{"formula": "HfO2/Ge(001) interface with a nearby oxygen vacancy", "case": "0.2 Å into the amorphous HfO2 from interface 2, the lower (001) face of Ge against HfO2, at a site bonded to 2 Ge + 1 Hf", "xc": "DFT-HSE06", "remark": "one site in one model; one charge is only metastable; includes a wider rearrangement of the stack; a lower structure may be missing; this method missed its lab check", "+2/0 trap level above the germanium valence band edge [eV]": -0.29, "depth of the (+2/0) transition level below the Ge conduction band edge [eV]": 0.96, "thermodynamic transition level ε(+2/0) relative to the valence band maximum of amorphous HfO2 [eV]": 1.50, "trap level (+2/0) below EC of a-HfO2 [eV]": 4.06}
{"formula": "H interstitial near the GeO2–Ge(001) interface", "case": "d = 5.0 Å from interface 1 into a-GeO2, bonding: 1 O (q = +1), 1 O (q = -1)", "xc": "HISS", "remark": "one site in one model; includes a wider rearrangement of the stack; the H stays a proton, with its electrons on the stack's own atoms; not converged with the cell's size; its depth differs with its charge; the same calculation in HSE06 missed its lab check", "+1/-1 trap level above the germanium valence band edge [eV]": 0.60}